DFT results

1. ZrO2 (amorphous), one Ne atom, site of lowest insertion energy in one supercell, nearest atom of the unperturbed glass 2.32 Å from its center, tightest contact Ne–O 2.48 Å: PBE0-D3(BJ) on r2SCAN+rVV10 geometries (remark: not checked against measurements; a learned potential made the glass) incorporation energy relative to the isolated gas species (negative if bound) 0.39 eV
2. Si4O5N2 (amorphous), one H2O molecule, site of lowest insertion energy in one supercell, nearest atom of the unperturbed glass 2.3 Å from its center, tightest contact H–O 1.82 Å: r2SCAN+rVV10 (remark: not checked against measurements; a learned potential made the glass; for the intact gas, which may also react with the glass) incorporation energy relative to the isolated gas species (negative if bound) -0.63 eV, E_sol(with ZPE) − E_sol(without ZPE) 0.13 eV
3. additional aluminum atom in the amorphous Zn2SiO4 matrix, in charge state +1, E_F = (E_VBM + E_CBM)/2, averaged over the most favourable site per cell: DD-PBE0 on r2SCAN geometries (remark: not checked against measurements; a learned potential made the glass) E_sol (ref. free Al atom) -7.40 eV
4. orthorhombic titanium disilicide (TiSi2) in Fddd, No. 70, Nb interstitial defect: optB86b-vdW on r2SCAN geometries (remark: not checked against measurements; a lower, disordered structure isn't counted; it pushes an atom of Ti off its site) solution energy of Nb relative to bulk Nb 2.60 eV
5. cubic platinum (Pt) in Fm-3m, No. 225, C interstitial defect, energetically favored site, carbon surrounded by 4 Pt, supplied by CH4 decomposition giving off H2: r²SCAN (remark: this method missed its lab check on heats of solution; run without spin, though r2SCAN would give the crystal moments) solution energy without ZPE correction 2.95 eV, solution energy E_sol including zero-point energy 2.41 eV
6. SiO2 (amorphous, densified), one Xe atom, site of lowest insertion energy in one supercell, nearest atom of the unperturbed glass 2.69 Å from its center, tightest contact Xe–O 3.01 Å: rev-vdW-DF2 on r2SCAN+rVV10 geometries (remark: not checked against measurements; the glass is a bond-switching model) incorporation energy relative to the isolated gas species (negative if bound) 0.88 eV
7. carbon-bridged OSG (SiCOH) with bridging CH2:O = 1:3 (model Si32C16O48H32), one CO molecule, site of lowest insertion energy in one supercell, nearest atom of the unperturbed glass 3.26 Å from its center, tightest contact O–H 3.07 Å: PBE0-D3(BJ) on r2SCAN+rVV10 geometries (remark: not checked against measurements; the glass is a bond-switching model) incorporation energy relative to the isolated gas species (negative if bound) -0.30 eV
8. an extra Ca atom in amorphous sp²-bonded BN, charge 0, mean over cells' lowest sites: DD-PBE0 on r2SCAN geometries (remark: not checked against measurements; the glass is a bond-switching model; the guest binds to a flaw of the glass in some cells; the glass settled further in some cells; this method may prefer other sites) E_sol (ref. free Ca atom) -4.19 eV